LaZnPO in P4/nmm, #129, point defect Al_Zn, at a (001) biaxial strain of -2.4% (ordered structure's axes), site fraction 1/8 / PW91 (remark: doubtful: it includes the strain energy of another functional's geometry) / substitutional energy 0.37 eV